Simulation summary

| crystal | theory | remark | vibrational thermal conductivity at 100 K in the Allen–Feldman model [W/(m·K)] | vibrational thermal conductivity at 150 K in the Allen–Feldman model [W/(m·K)] | vibrational thermal conductivity at 200 K in the Allen–Feldman model [W/(m·K)] | vibrational thermal conductivity at 250 K in the Allen–Feldman model [W/(m·K)] | vibrational thermal conductivity at 400 K in the Allen–Feldman model [W/(m·K)] | vibrational thermal conductivity at 500 K in the Allen–Feldman model [W/(m·K)] |
|---|---|---|---|---|---|---|---|---|
| melt-quenched amorphous Ga16Ge45Se39 | r2SCAN+rVV10 | a learned potential made the glass; this method failed its lab check; its conductivities tend to be low | 0.221 | 0.243 | 0.252 | 0.257 | 0.262 | 0.264 |